Computed values

According to HSE06 on r2SCAN+rVV10 geometries, monoclinic (P21/c) ZrO2 (clamped to the polar phase's (101) plane at -2% biaxial strain, in its own lowest orientation) (remark: not checked against measurements; the monoclinic phase is strongly distorted) has a theoretical band gap of 5.91 eV.